Computed values

Crystal & Symmetry & Theory & Remark & Magnetic moment [μB/atom] \\
\hline
Ni$_{2}$(PO$_{4}$)F & C2/m & r2SCAN+U & - & 0.0 \\
Ba2SrV2O8 & R-3m & GGA-PBE & - & 0.0 \\
CrGeO4 & I41/a & HSE & - & 0.3 \\
K$_{2}$CaCuF$_{6}$ & P4/mmm & r²SCAN & the magnetic order is undecided & 0.0 \\